Relaxed structures from a DFT study of N on O's site near the interface of amorphous Al2O3 on amorphous InGaZn4O7

They can include metastable forms and reference structures, such as a clean host or a free molecule. Learned potentials proposed many of the starting structures, and made any amorphous part.

A periodic cell (Al52Ga11In11O155Zn44), relaxed in r2SCAN:
273
Lattice="11 0 0 0 11 0 0 0 25.5228" pbc="T T T"
O 2.164 0.343 0.003
Al 3.606 1.374 0.044
Zn 3.548 4.419 0.042
Zn 0.539 1.352 0.199
O 5.505 3.924 0.179
O 8.545 7.762 0.181
Al 10.671 4.599 0.368
Zn 2.24 6.977 0.395
Zn 5.069 8.635 0.401
Ga 6.649 0.513 0.488
Zn 10.502 7.92 0.462
O 6.995 9.744 0.603
In 7.544 5.826 0.678
O 3.19 8.851 0.81
Zn 8.614 2.324 1.421
O 2.984 5.603 1.463
O 5.989 7.201 1.453
O 3.931 1.897 1.699
O 10.417 1.578 1.839
O 6.863 1.382 2.096
O 7.733 3.982 2.081
O 0.851 7.609 2.113
In 7.739 8.453 2.132
O 10.836 4.484 2.163
In 5.663 3.193 2.254
Zn 4.46 6.492 2.415
Zn 1.344 5.718 2.605
O 8.668 6.599 2.566
Zn 2.353 8.892 2.653
Zn 10.732 10.908 2.79
O 9.529 9.394 2.929
Ga 3.039 0.952 3.041
O 1.665 10.678 3.044
Zn 0.345 2.784 3.173
O 4.867 4.859 3.39
In 8.953 4.818 3.631
Zn 10.469 7.717 3.569
O 3.774 7.876 3.635
Zn 6.302 0.516 3.734
O 6.94 9.553 3.689
O 4.395 10.909 3.719
O 2.165 2.437 3.809
O 5.368 2.402 4.327
Zn 5.22 8.932 4.431
O 1.959 5.456 4.463
Ga 8.675 10.056 4.587
O 10.218 3.359 4.731
In 3.415 3.843 4.726
O 10.304 0.178 4.79
Zn 5.785 5.712 4.879
O 0.924 8.347 4.859
O 9.927 6.273 5.028
Zn 2.599 7.294 5.112
Zn 1.052 10.318 5.244
O 7.663 0.501 5.291
O 7.568 4.909 5.271
Zn 4.364 0.59 5.58
O 6.414 7.34 5.586
O 8.985 8.642 5.708
In 0.373 4.86 5.776
Zn 9.493 1.654 5.86
Ga 8.194 6.881 5.94
In 6.513 3.078 5.962
O 2.522 0.343 6.098
O 4.814 4.473 6.166
O 4.95 9.753 6.173
O 1.909 3.659 6.631
In 10.764 7.993 6.668
O 3.356 7.639 6.846
Zn 6.656 10.702 6.812
Zn 1.604 1.73 6.946
O 5.492 1.43 7.013
O 8.177 2.542 7.12
Zn 5.492 8.118 7.269
O 0.939 9.566 7.297
Zn 3.039 9.603 7.27
O 10.76 1.596 7.497
O 0.591 6.183 7.456
O 8.935 6.969 7.709
Zn 4.656 5.054 7.976
O 6.833 9.382 8.134
Zn 2.339 6.868 8.253
Zn 0.208 10.914 8.444
Zn 4.255 1.08 8.508
Zn 9.73 2.882 8.547
Ga 1.985 3.879 8.514
O 5.641 6.618 8.528
Zn 6.996 2.132 8.621
O 2.638 2.169 8.829
O 5.859 3.809 8.934
Zn 10.127 5.756 8.95
O 3.894 10.242 8.92
O 3.075 5.205 9.133
Zn 7.13 5.422 9.194
In 8.349 8.459 9.214
O 8.731 4.401 9.334
O 0.369 4.024 9.355
O 9.755 10.129 9.446
O 2.096 7.836 9.845
O 5.688 1.314 9.887
O 8.564 1.939 10.027
O 1.275 0.062 10.117
O 10.217 7.128 10.385
Zn 5.483 7.234 10.378
Zn 5.729 10.28 10.433
O 7.451 6.937 10.463
Ga 8.644 0.201 10.59
Ga 5.335 3.011 10.59
In 2.836 9.632 10.661
O 7.617 9.721 10.767
In 2.212 1.75 10.955
Ga 0.902 7.29 11.098
Ga 8.422 3.515 11.173
Zn 3.349 5.23 11.22
O 4.63 8.706 11.216
Zn 10.944 10.116 11.171
Zn 0.361 4.377 11.31
O 3.686 3.282 11.355
O 6.66 3.862 11.52
O 9.577 4.798 11.842
Zn 8.782 6.959 11.876
O 3.241 0.307 12.03
O 1.604 5.787 12.017
O 4.904 6.086 11.967
O 9.699 0.222 12.119
O 0.653 2.618 12.093
O 0.943 8.823 12.099
O 6.021 10.76 12.299
Zn 6.418 5.278 12.845
O 8.425 2.456 12.934
Zn 7.494 9.74 12.923
Ga 10.147 1.776 13.048
Zn 4.761 7.815 13.02
Al 4.624 0.26 13.113
O 8.911 8.437 13.289
O 7.989 6.101 13.63
O 5.292 1.806 13.665
Zn 10.79 8.617 13.725
Zn 9.677 5.208 13.764
O 2.976 7.531 13.829
Zn 4.338 3.4 14.031
Al 1.948 6.097 14.024
Zn 1.32 2.933 14.111
O 2.654 4.38 14.136
Ga 7.01 2.363 14.163
O 0.177 6.649 14.199
O 6.264 8.293 14.19
O 0.368 1.198 14.269
O 4.185 10.028 14.396
O 10.478 3.682 14.47
O 6.226 4.116 14.462
O 7.182 10.646 14.734
Al 7.835 7.502 14.774
O 1.173 9.565 14.839
Al 2.834 8.927 14.903
Al 5.753 9.748 15.325
Al 0.392 0.004 15.514
O 7.78 1.932 15.819
O 4.048 2.914 15.941
O 1.825 6.009 15.936
O 9.296 7.806 15.891
Al 6.133 5.059 15.998
O 4.421 5.557 16.012
Al 0.125 6.788 16.042
O 9.727 10.492 15.993
Al 8.112 0.221 16.054
Al 2.931 4.359 16.15
Al 10.691 3.803 16.194
O 7.05 6.564 16.189
O 1.404 3.267 16.266
O 3.226 8.378 16.544
O 5.229 0.136 16.648
O 10.134 5.442 16.653
O 6.436 8.982 16.776
O 0.972 0.55 16.994
O 7.414 4.265 17.018
Al 9.844 9.033 17.015
Al 4.704 1.771 17.072
O 0.42 8.224 17.138
O 9.802 2.853 17.302
Al 3.538 6.467 17.377
Al 7.896 2.597 17.544
Al 1.593 2.02 17.558
Al 8.565 5.491 17.563
O 7.711 0.096 17.798
Al 6.465 7.542 17.814
Al 2.015 8.665 17.829
O 3.056 4.724 17.922
Al 6.059 10.3 18.038
O 3.234 1.571 18.056
O 6.041 2.45 18.109
O 5.079 6.547 18.368
O 7.784 6.676 18.63
O 2.503 7.214 18.642
O 9.487 9.485 18.696
O 1.043 2.976 18.938
O 2.245 10.047 18.861
Al 10.14 3.116 19.141
O 9.173 4.645 19.115
O 5.927 8.852 19.114
O 8.687 1.981 19.174
Al 8.904 0.204 19.276
Al 3.337 0.359 19.31
O 5.098 0.192 19.4
Al 2.482 4.202 19.486
Al 5.699 3.126 19.694
Al 5.194 5.964 20.048
O 3.915 3.147 20.135
O 6.442 4.711 20.053
O 1.133 5.333 20.075
Al 10.004 8.53 20.082
Al 8.17 5.659 20.18
O 0.733 8.43 20.173
O 10.67 0.302 20.273
Al 2.037 6.989 20.341
Al 1.176 10.163 20.438
O 9.355 7.015 20.504
O 3.574 5.626 20.638
Al 5.021 8.672 20.611
O 7.745 10.818 20.596
O 2.428 0.437 20.827
Al 6.105 0.382 20.931
O 10.506 3.076 20.977
O 3.293 8.376 21.013
O 5.906 2.119 21.146
O 5.842 7.175 21.196
Al 0.55 4.415 21.435
Al 10.738 1.469 21.686
O 9.528 9.216 21.672
O 5.292 10.002 21.707
Al 4.267 2.659 21.858
O 2.159 3.808 22.061
O 8.348 5.583 22.053
O 1.822 6.665 22.159
Al 9.024 7.328 22.215
Al 8.404 10.502 22.254
O 0.938 10.094 22.395
O 9.232 1.149 22.543
Al 3.275 5.366 22.511
Al 2.336 0.343 22.612
O 3.957 1.173 22.784
O 4.699 4.112 22.833
Al 2.955 8.095 22.776
O 6.822 0.364 23.005
O 1.057 1.646 22.959
O 10.771 4.853 22.986
O 7.616 7.975 23.011
Al 5.963 7.241 23.089
O 4.199 6.857 23.181
O 10.421 7.52 23.318
O 7.541 3.411 23.412
Al 8.945 4.612 23.359
Al 10.605 9.337 23.404
Al 5.05 10.581 23.416
O 3.244 9.871 23.524
Al 7.894 1.695 23.553
Al 0.809 6.382 23.683
Al 1.632 3.296 23.782
O 8.947 9.971 23.925
Al 6.028 4.248 24.006
O 2.271 5.122 24.11
O 5.745 8.886 24.126
O 6.526 5.909 24.224
O 1.924 7.887 24.256
Al 7.685 8.902 24.574
O 3.013 2.761 24.758
Al 2.106 9.588 25.043
O 5.038 0.437 25.098
O 0.389 3.186 25.124
O 9.061 4.745 25.149
O 0.282 9.563 25.123
O 8.022 1.498 25.277
O 0.334 6.164 25.456

A periodic cell (Al104Ga22In22NO309Zn88, charge +5), relaxed in HSE06:
546
Lattice="11 11 0 -11 11 0 0 0 25.5228" pbc="T T T"
Zn 3.576 4.39 0.029
O 2.182 11.311 0.002
Al 3.623 12.344 0.03
Zn 3.573 15.373 0.045
O -5.478 14.893 0.138
Zn 0.557 1.343 0.186
O -2.421 7.774 0.173
Zn 0.563 12.338 0.164
O 5.516 14.873 0.173
O -2.441 18.768 0.183
Zn 2.288 6.953 0.321
Zn -5.904 8.649 0.33
Al -0.313 15.582 0.329
Zn 2.267 17.944 0.322
Al -0.292 4.599 0.351
Zn -0.464 7.903 0.414
Zn 5.1 8.634 0.38
Ga -4.348 11.498 0.44
Zn -0.478 18.903 0.427
O -4 9.729 0.545
Ga 6.64 11.501 0.517
O 6.996 9.731 0.596
In -3.423 16.839 0.645
In -3.412 5.84 0.658
O -7.791 8.839 0.755
O 3.204 8.824 0.759
O 3.018 5.61 1.427
O -4.985 7.224 1.403
O 6.02 7.192 1.435
Zn -2.389 13.317 1.351
Zn 8.616 13.316 1.402
O 2.997 16.605 1.425
O -7.052 12.867 1.655
O 3.966 12.875 1.685
O -0.572 1.573 1.826
O -0.579 12.57 1.8
O -4.131 12.366 2.041
O -3.246 14.99 2.038
O -3.23 3.994 2.059
O -0.119 4.504 2.135
O 0.858 7.611 2.107
In -3.264 8.467 2.101
In 7.734 8.451 2.13
O 6.87 12.368 2.123
O -0.147 15.474 2.122
O 0.86 18.605 2.096
In -5.297 14.199 2.201
Zn -6.528 6.526 2.349
In 5.725 14.206 2.26
Zn 4.472 6.519 2.393
Zn 1.357 16.708 2.549
Zn 1.382 5.721 2.562
O -2.347 6.608 2.553
Zn -8.631 8.892 2.578
Zn 2.359 8.894 2.573
O -2.304 17.604 2.569
Zn -0.327 10.909 2.736
Zn 10.645 10.908 2.77
O -1.483 9.372 2.962
O -9.349 10.692 3.001
O 1.67 10.696 3.008
Ga -7.955 11.969 2.998
Ga 3.059 11.976 3.016
O -1.49 20.354 2.996
Zn 0.329 13.789 3.149
Zn 0.33 2.815 3.152
O -6.124 15.872 3.347
O 4.884 15.889 3.305
Zn -0.528 7.697 3.516
Zn -0.53 18.674 3.512
In -2.085 4.847 3.638
O -7.215 7.897 3.61
O 3.784 7.923 3.613
In -2.054 15.817 3.605
O 6.943 9.549 3.686
O -4.051 9.581 3.662
Zn -4.715 11.554 3.718
O 2.179 2.435 3.809
O -6.637 10.959 3.78
O 4.389 11.02 3.84
O 2.172 13.439 3.799
Zn 6.314 11.644 3.86
O -5.547 13.445 4.243
Zn -5.748 8.929 4.436
Zn 5.219 9.005 4.42
O 5.502 13.543 4.38
O 1.929 16.454 4.437
O 1.983 5.48 4.457
In 3.439 3.867 4.644
Ga -2.344 10.038 4.603
Ga 8.634 9.974 4.647
In 3.441 14.873 4.601
O -0.797 3.437 4.688
O -0.806 14.38 4.699
Zn -5.259 5.754 4.834
O -0.722 11.181 4.764
O 10.265 11.162 4.791
Zn -5.204 16.715 4.837
O 0.933 19.399 4.848
O 0.938 8.432 4.87
O -1.069 6.373 5.028
Zn -9.925 10.358 5.004
Zn 1.087 10.393 4.998
Zn 2.612 7.34 5.08
O -1.081 17.316 5.062
Zn 2.606 18.285 5.059
O -3.425 15.926 5.245
O -3.439 5.05 5.283
O -3.339 11.491 5.321
O 7.644 11.39 5.39
O 6.39 7.325 5.627
O -4.669 7.399 5.593
Zn -6.749 11.507 5.638
In 0.364 4.888 5.707
Zn 4.222 11.536 5.706
In 0.368 15.841 5.739
Ga -2.886 6.886 5.927
O -2.098 8.692 5.853
Zn 9.347 12.542 5.912
Zn -1.566 12.607 5.895
In -4.505 14.078 5.915
O -2.066 19.646 5.912
Ga -2.833 17.833 5.951
O -6.2 15.469 6.122
O 4.601 15.682 6.082
O 4.964 9.737 6.21
O -6.011 9.75 6.202
O -8.607 11.233 6.165
O 2.362 11.207 6.208
In 6.397 14.269 6.183
O 1.801 3.584 6.607
In -0.242 8.03 6.57
In -0.186 18.998 6.584
O 1.742 14.564 6.687
Zn 1.396 1.687 6.803
Zn -4.388 10.752 6.809
O 3.236 18.69 6.84
O 3.28 7.658 6.864
Zn 6.545 10.787 6.906
O -5.61 12.471 6.972
O 5.331 12.459 7.041
Zn 1.449 12.65 7.009
O 8.134 13.488 7.126
O -2.878 13.581 7.119
Zn -5.701 8.109 7.229
Zn 5.356 8.105 7.226
Zn -8.172 9.589 7.342
O 0.491 6.195 7.397
Zn 2.859 9.579 7.373
O 0.543 17.185 7.416
O -0.339 1.491 7.544
O -0.376 12.426 7.593
O 0.843 20.372 7.665
O -2.377 6.894 7.768
O 0.865 9.263 7.753
O -2.351 17.816 7.801
Zn 4.668 5.115 7.912
Zn 4.625 16.175 7.975
Zn 2.198 6.889 8.236
O 6.189 15.087 8.198
Zn 2.295 17.817 8.262
O 6.644 9.554 8.414
O -4.245 9.67 8.387
Zn -1.366 2.887 8.496
Ga 1.911 3.824 8.455
Zn -6.812 12.193 8.481
Ga 1.927 14.81 8.53
Zn -0.024 21.837 8.546
O 5.603 6.699 8.574
Zn 0.073 10.782 8.626
Zn 4.177 12.177 8.581
Zn -4.027 13.252 8.639
Zn -1.278 13.844 8.599
O -5.513 6.831 8.652
Zn 6.925 13.396 8.779
Zn -3.785 5.666 8.885
Zn -0.866 5.76 8.875
O -7.149 10.3 8.939
O 2.492 13.087 8.903
O -8.404 13.182 8.945
O -5.103 14.949 8.934
Zn -0.799 16.721 8.908
O 3.038 5.152 8.97
O 3.805 10.272 8.969
Zn -3.753 16.604 8.975
In 8.252 8.486 9.08
O 3.055 16.101 9.127
In -2.716 8.519 9.155
O 0.333 4.013 9.339
O -2.283 4.482 9.346
O 0.329 14.986 9.4
O -2.271 15.448 9.358
O 9.434 10.098 9.617
O -1.514 10.137 9.655
Zn -5.315 10.341 9.931
O 5.646 12.399 9.92
O -5.39 12.453 9.891
O 2.447 7.502 10.045
O 8.522 13.035 10.035
O 2.532 18.66 9.953
Zn 5.627 10.256 10.073
O -2.5 13.037 10.083
O -0.645 7.142 10.239
O -9.956 11.02 10.18
O -0.464 18.081 10.249
O 1.128 10.946 10.295
Zn 5.532 7.344 10.389
O -3.551 7.146 10.464
Zn -5.536 7.399 10.513
In -8.356 9.657 10.545
Ga -5.677 14.186 10.544
O -3.49 18.089 10.497
In 2.793 9.562 10.696
Ga -2.518 11.339 10.736
Ga 8.515 11.359 10.747
Zn 3.269 5.547 10.92
In -8.944 12.718 10.918
In 2.141 12.656 10.995
Ga -2.619 3.656 11.08
Ga 0.943 7.284 11.084
Ga -2.572 14.671 11.123
Ga 1.162 18.199 11.079
O -3.844 10.222 11.234
Zn 3.465 16.072 11.2
Zn 0.307 4.424 11.265
O 4.722 8.792 11.274
O 7.134 10.365 11.306
Zn -0.311 20.895 11.304
Zn -0.29 9.974 11.374
Ga 5.369 13.435 11.4
O 6.57 14.857 11.375
Zn 0.376 15.367 11.369
O 3.672 14.151 11.492
O -7.241 14.49 11.466
O -6.359 9.109 11.593
O -4.335 14.929 11.595
Zn -1.904 17.978 11.668
O -1.463 4.928 11.824
Zn -2.1 6.959 11.761
O 3.467 11.254 11.823
O -6.063 6.148 11.94
O -7.881 11.298 11.927
O -1.417 15.958 11.854
O 1.148 8.828 12.033
O 1.154 19.805 11.965
O 0.689 2.709 12.098
O 1.58 5.777 12.057
O 4.86 6.048 12.13
O 9.736 11.369 12.118
O 0.652 13.6 12.11
O 1.698 16.699 12.07
O -1.408 11.342 12.206
O -1.605 19.656 12.621
O -1.596 8.649 12.651
Al -6.633 10.459 12.717
Zn -4.314 16.542 12.685
Zn -4.531 5.244 12.785
O -2.526 2.601 12.869
O -5.312 11.765 12.886
Zn 4.722 7.903 13.032
Zn 7.736 9.625 12.976
Zn -3.138 9.721 13.015
O -2.466 13.704 12.979
Ga -0.817 1.879 13.052
O 5.593 12.603 13.139
Ga -0.814 12.862 13.069
Zn -6.245 7.574 13.236
Zn -6.659 15.333 13.227
Al 4.074 11.498 13.43
O -3.012 6.211 13.62
Zn 0.032 19.592 13.642
Zn 0.008 8.64 13.711
O -2.924 17.274 13.725
Zn -1.383 5.202 13.762
N -5.392 12.615 13.804
Zn -1.246 16.316 13.801
Al 1.84 6.118 13.95
O 2.969 7.498 13.882
O 2.961 18.47 13.902
Zn 1.402 2.913 14.041
Al 1.973 17.004 14.045
O 0.096 6.692 14.145
O 6.374 8.389 14.08
Ga 7.117 13.374 14.096
Zn 4.306 14.193 14.098
O 2.663 4.422 14.179
O -4.665 8.222 14.197
Zn 1.524 13.709 14.183
O 2.772 15.41 14.248
O 0.236 17.712 14.23
O 0.404 1.224 14.252
O 3.129 12.632 14.27
Ga -3.7 13.754 14.29
O 6.194 15.028 14.345
O -0.478 3.686 14.406
O -6.751 9.832 14.368
O 4.225 9.951 14.373
O 0.166 12.216 14.406
O -6.433 12.762 14.39
O -4.882 15.186 14.414
O -0.308 14.841 14.46
O 7.236 10.691 14.575
O -3.753 10.541 14.681
O 1.259 20.59 14.802
O 1.26 9.619 14.889
Al -3.374 7.262 15.019
Al -8.158 8.844 14.986
Al 2.861 8.868 14.984
Al -3.364 18.456 14.985
Al -5.169 9.633 15.314
Al 5.826 9.823 15.269
Al -10.565 11.005 15.47
Al 0.381 11.01 15.587
O 7.838 12.905 15.734
O -1.823 7.751 15.842
O -3.142 12.913 15.837
O 1.643 6.002 15.857
O 9.769 10.48 15.917
O -1.884 18.876 15.857
O 4.328 5.368 16.042
Al -0.035 6.747 15.981
O -1.273 10.395 15.966
Al -2.846 11.183 16.012
Al 8.166 11.207 15.953
Al -4.939 16.028 16.015
O 4.403 16.693 16.041
O 1.815 16.976 15.976
Al -0.322 3.731 16.137
Al 2.675 4.575 16.099
Al 5.921 15.7 16.081
Al 0.231 17.794 16.053
O 1.469 3.222 16.195
O 4.593 14.229 16.17
Al -0.104 14.907 16.175
Al 3.007 15.432 16.159
O -4.325 17.623 16.172
O -4.051 6.262 16.288
O 1.564 14.244 16.294
O -0.979 5.353 16.557
O 3.225 8.256 16.593
O -7.784 8.385 16.626
O -5.613 10.962 16.62
O 5.336 11.178 16.561
O -4.472 8.762 16.737
O 6.534 9.025 16.708
O -0.792 16.52 16.677
O -9.958 11.515 16.95
O -3.49 15.31 16.864
O -3.628 4.052 17.044
Al -1.227 8.959 16.995
Al -1.204 20.037 16.969
O 0.35 8.15 17.076
O 0.844 11.585 17.097
Al 4.827 12.781 17.138
O 0.388 19.256 17.076
O -1.125 2.749 17.273
O -1.109 14.038 17.264
Al 1.636 1.988 17.503
Al -2.522 5.321 17.544
Al 3.598 6.444 17.464
Al -2.937 13.672 17.505
Al 3.544 17.467 17.456
Al -5.974 12.31 17.645
Al 1.634 13.001 17.568
Al 7.936 13.417 17.577
Al -2.284 16.39 17.632
O -3.243 10.976 17.745
O 7.783 11.164 17.718
Al -4.553 7.35 17.843
Al 6.476 7.544 17.802
Al 1.937 8.564 17.847
O 2.978 4.707 17.866
O -7.679 12.533 17.922
O 3.08 15.729 17.945
Al 1.961 19.654 17.876
Al -4.772 10.062 17.999
Al 6.135 10.318 17.997
O 3.286 12.503 17.957
O -4.83 13.544 18.116
O 6.139 13.291 18.244
O 5.107 6.516 18.397
O -5.951 6.496 18.477
O -3.172 17.622 18.518
O -3.197 6.566 18.626
O 2.477 7.133 18.644
O -1.51 9.407 18.678
O 9.478 9.477 18.658
O 2.447 18.192 18.656
O 2.242 9.994 18.791
O 1.115 2.918 18.893
O -8.771 10.048 18.872
O 1.112 13.952 18.948
O 5.964 8.836 19.042
O -2.177 12.905 19.017
Al -0.801 3.06 19.121
O -1.798 4.563 19.079
O -5.072 8.773 19.115
Al -0.76 14.086 19.134
Al -2.008 11.143 19.235
O -5.87 11.267 19.191
Al 3.346 11.294 19.244
O 8.77 12.933 19.187
O -1.842 15.568 19.169
Al 8.964 11.177 19.289
Al -7.713 11.355 19.308
O 5.106 11.121 19.352
Al 2.487 4.171 19.457
Al 2.53 15.195 19.512
Al 5.754 14.091 19.746
Al -5.261 14.187 19.728
O -7.063 14.125 20.05
O -4.519 4.674 20.091
O 1.157 5.268 20.076
Al -5.789 5.898 20.136
Al 5.21 5.981 20.092
O 0.753 8.387 20.103
Al -0.977 8.463 20.061
O 3.958 14.12 20.119
O -4.528 15.749 20.062
O 1.138 16.293 20.078
O 0.722 19.419 20.139
Al -1.007 19.536 20.058
Al -2.768 5.577 20.176
O -0.317 11.252 20.238
Al -2.829 16.662 20.186
Al 2.051 6.937 20.345
O 10.677 11.261 20.264
Al 1.189 10.122 20.396
Al 2.023 17.95 20.356
O -1.622 6.954 20.486
Al -9.833 10.141 20.464
O -3.226 10.814 20.521
O -1.694 18.036 20.461
O 3.596 5.588 20.619
Al -5.985 8.613 20.616
Al 5.045 8.682 20.564
O 7.75 10.79 20.558
O 3.573 16.579 20.662
O -8.581 11.449 20.816
O 2.449 11.388 20.764
O -0.421 3.02 20.939
Al -4.825 11.409 20.948
Al 6.115 11.358 20.91
O -7.708 8.332 21.001
O 3.321 8.338 20.964
O -0.454 14.022 20.954
O -5.115 13.121 21.107
O -5.153 7.152 21.228
O 5.878 7.204 21.174
O 5.912 13.078 21.175
Al 0.609 4.343 21.437
Al 0.578 15.364 21.437
O -1.47 9.167 21.623
O -5.768 10.058 21.571
Al -0.254 1.427 21.688
O 5.295 9.991 21.676
Al -0.225 12.415 21.663
O -1.469 20.205 21.65
Al -6.818 13.679 21.835
Al 4.265 13.638 21.861
O 2.251 3.734 22.037
O -2.593 5.518 22.041
O -2.626 16.585 22.034
O 1.852 6.627 22.131
O 2.188 14.763 22.054
Al -1.959 7.269 22.199
Al -2.554 10.482 22.191
Al 8.403 10.483 22.238
O 1.828 17.633 22.151
Al -1.97 18.33 22.195
O 0.947 10.064 22.329
O -10.068 10.103 22.374
Al 3.312 5.351 22.506
O -1.752 12.123 22.487
O 9.23 12.13 22.522
Al 3.283 16.332 22.532
Al -8.667 11.343 22.614
Al 2.358 11.308 22.558
Al 2.988 8.08 22.737
O -7.048 12.17 22.749
Al -8.032 8.058 22.764
O 3.958 12.144 22.761
O -6.266 15.107 22.789
O 4.718 15.086 22.834
O -4.169 11.354 22.878
O 1.082 12.602 22.927
O 1.056 1.64 22.952
O -0.167 4.778 22.979
O -3.353 7.902 23.02
O 7.636 7.97 23.008
O 6.836 11.326 22.982
O -0.221 15.829 22.959
O 4.229 6.844 23.142
Al -5.022 7.205 23.105
Al 5.987 7.244 23.084
O -6.793 6.829 23.189
O -0.549 7.483 23.27
Al -5.966 10.572 23.345
Al -2.042 15.606 23.34
O -0.568 18.508 23.282
Al -2.018 4.561 23.362
Al -0.372 9.299 23.357
Al 5.066 10.567 23.396
O -3.433 14.395 23.367
O 7.569 14.379 23.425
Al -0.388 20.322 23.392
O -7.751 9.853 23.472
O 3.254 9.851 23.478
Al -3.091 12.676 23.491
Al 7.898 12.656 23.555
Al 0.838 6.356 23.651
Al 0.803 17.356 23.654
Al 1.643 3.286 23.78
Al 1.651 14.262 23.772
O -2.038 9.951 23.86
O 8.963 9.961 23.906
O -5.242 8.897 24.034
Al -4.945 15.232 23.976
Al 6.05 15.212 24.017
O 2.3 5.102 24.076
O 5.757 8.876 24.101
O 2.275 16.092 24.1
O -4.466 5.876 24.236
O 1.945 7.872 24.199
O -4.453 16.893 24.203
O 1.92 18.88 24.217
Al -3.28 8.883 24.537
Al 7.701 8.903 24.567
O -7.969 13.748 24.732
O 3.013 13.728 24.757
Al -8.886 9.574 25.003
Al 2.123 9.572 24.994
O -5.944 11.422 25.029
O 0.42 3.178 25.127
O -1.9 4.751 25.135
O 0.302 9.541 25.063
O 5.052 11.413 25.082
O 0.388 14.163 25.083
O -1.927 15.738 25.123
O 0.295 20.549 25.098
O -2.982 12.467 25.209
O 8.01 12.464 25.278
O 0.377 6.158 25.423
O 0.343 17.151 25.424
O -8.82 11.329 25.466
Al -7.375 12.352 25.517
